Crystal	Case	Functional	Remark	Smallest bond length between Si of the adsorbate and Ru of the surface [Å]	Smallest bond length between H of the adsorbate and Ru of the surface [Å]	Longest intra-adsorbate Si-H bond length [Å]	Length of the Si–Si bond in the adsorbed state [Å]
SiH<sub>3</sub>SiH<sub>2</sub> adsorbed on the (10-15) surface of Ru precovered with 2.4 Me-amd per nm²	1.69 nm² cell, Me-amd: N,N'-dimethylacetamidinate	rev-vdW-DF2	an adsorbate has partly split; an adsorbed state may be short-lived	2.32	1.70	1.79	2.90